First-principles data

DFT-HSE06 gives a complex of oxygen-site nitrogen and an yttrium-site vacancy in cubic yttrium(III) oxide [No. 206] (charge +1, spin 1/2, on the Y site with 6 O at a mean 2.28 Å, about C1 symmetry, nucleus: Y with 6 O at 2.22 to 2.44 Å and 1 N at 2.94 Å, 2.94 Å from the atom with the most spin) (remark: the isotropic part lacks core polarization) an A<sub>iso</sub>(⁸⁹Y) of 1.60 MHz and a ⁸⁹Y uniaxial hyperfine constant (A∥ − a<sub>iso</sub>)/2 of -0.32 MHz.

r2SCAN on HSE06 geometries predicts that a complex of hafnium-site magnesium and hafnium-site yttrium in HZO (HfZrO<sub>4</sub>) [No. 7] (polar orthorhombic phase, Hf and Zr in alternate (001) planes, charge 0, spin 1/2, about C1 symmetry, nucleus: Y with 7 O at 2.14 to 3.00 Å, part of the defect, 4.48 Å from the atom with the most spin) (remark: a lower, rearranged state exists; the isotropic part lacks core polarization) has an A<sub>iso</sub>(⁸⁹Y) of 0.07 MHz and a ⁸⁹Y uniaxial hyperfine constant (A∥ − a<sub>iso</sub>)/2 of -0.14 MHz.